Formula & Space group & System & Functional & Remark & Result \\
\hline
rocksalt neptunium monosulfide & - & (001) face, t$_{film}$ = 5.4 Å & MVS & - & vacuum work function 2.5 eV \\
MoFe$_{2}$Pt$_{3}$ & P4/mmm & - & LDA & - & density of states within about 0.2 eV of the Fermi energy 0.697 states/eV per atom; spin polarization near the Fermi level -15.93 %; maximum spin magnetic moment on a single atom 2.880 μB \\
HRhS$_{2}$ & - & As on the S site (AsS) (4-fold site) in a sheet, 1-in-16 replacement & GGA-PBEsol & doubtful & vacuum work function 5.3 eV \\
BaCaTa2O6 & P4/mmm & neutral Ca vacancy, 40-atom cell, from the pure elements & r²SCAN+D3(BJ)+SOC & doubtful & defect formation enthalpy ΔH$_{f}$ 0.9 eV \\
Y8Sn5Bi & I-4 & neutral Y vacancy (site 1 of 2), 28-atom cell, from the pure elements & HSE06 & doubtful: it includes the strain energy of another functional's geometry & defect formation enthalpy ΔH$_{f}$ 2.1 eV \\
Sc$_{4}$InN$_{3}$ & P6$_{3}$/mmc & neutral Sc self-interstitial (Sc$_{i}$), 48-atom cell, μ$_{i}$ = μ$_{i}$(pure element) & r²SCAN & - & defect formation enthalpy ΔH$_{f}$ 2.9 eV \\
SiAs & - & neutral Si vacancy (site 3 of 3) in a sheet, 36-atom cell & LDA & - & ionization potential 5.2 eV \\
Al$_{4}$HfZr$_{2}$C$_{6}$ & R$\bar{3}$m & - & PET-OMAD-S (machine-learned potential) & - & bulk modulus B 193 GPa \\
CdPSe$_{2}$S & C2/m & two-dimensional crystal, 2-layer & LDA+SOC & - & hole eff. mass (directional harmonic avg.) 0.546 m_e \\
MgZnO$_{2}$ & P$\bar{4}$m2 & (100) face, t$_{film}$ = 8.1 Å & r²SCAN+D3(BJ)-ATM & - & conduction band minimum below the vacuum level 3.3 eV \\
LaAuCuGa$_{2}$ & P4/nmm & (110) face, t$_{film}$ = 8.7 Å & HSE06 & - & calculated electronic band gap 0.0 eV \\
ScSbSe$_{2}$S & Pm & - & HSE06+D3 & - & energy of mixing ΔE$_{mix}$ (reference states: ScSbSe$_{3}$ and ScSbS$_{3}$, both in space group P21/m) 6.325 meV per atom \\
Au$_{8}$Zn$_{2}$Sn & C2/m & (110) face, t$_{film}$ = 7.7 Å & optB88-vdW & - & density of states within about 0.2 eV of the Fermi energy 0.317 states/eV per atom \\
Mg$_{5}$ZnGa$_{6}$ & Immm & - & r²SCAN & - & formation energy -0.1 eV/atom \\
Cr$_{3}$Si$_{4}$ & I4/mmm & (110) face, t$_{film}$ = 4.3 Å & r²SCAN & - & surface formation energy 1.8 J/m^2 \\
BaCaGe & Pnma & (100) face, t$_{film}$ = 8.5 Å & GGA-PBEsol & - & calculated electronic band gap 0.0 eV \\
Pd$_{6}$AuZn$_{2}$ & - & (010) surface slab, t$_{film}$ ≈ 11 Å, surface ∥ parent {001}_tet, Ni replacing the outermost Pd & HSE06 & doubtful & vacuum work function 4.1 eV \\
Ba2LuSbO6 & Fm-3m & neutral Sb-on-Lu antisite, 40-atom cell, from the pure elements & HSE06 & doubtful: it includes the strain energy of another functional's geometry & defect formation enthalpy ΔH$_{f}$ 7.5 eV \\
Zr$_{3}$Ir$_{2}$RhAl$_{3}$ & P$\bar{6}$2m & - & MACE-MPA-0 (machine-learned potential) & - & Hill-averaged shear modulus G$_{H}$ 45.97 GPa; polycrystalline Young's modulus (Hill) 125.8 GPa; c$_{11}$ 235.7 GPa; c$_{12}$ 116.8 GPa; c$_{13}$ 152.3 GPa; c$_{33}$ 155.9 GPa \\
CrRh$_{2}$ & Cmcm & - & GGA-PBEsol & - & density of states within about 0.2 eV of the Fermi energy 0.879 states/eV per atom \\
Zr$_{2}$AlN & R$\bar{3}$m & neutral Zr vacancy defect (VZr), 52-atom simulation cell & v2-sregTM & - & density of states within about 0.4 eV of the Fermi energy 0.394 states/eV per atom \\
Mn2FeInN & P4/mmm & neutral Fe vacancy, supercell of 30 atoms & r²SCAN & - & mean outward NN displacement Δr around the defect 0.044 angstrom; largest host-atom relaxation distance 0.077 angstrom \\
Ca$_{3}$La$_{2}$ & R$\bar{3}$m & (11$\bar{2}$0) face, t$_{film}$ = 7.5 Å & r²SCAN & - & surface formation energy 0.7 J/m^2 \\
NbCrN & P4/nmm & (101) face, t$_{film}$ = 8.3 Å & GGA-PBEsol & - & surface formation energy 3.7 J/m^2 \\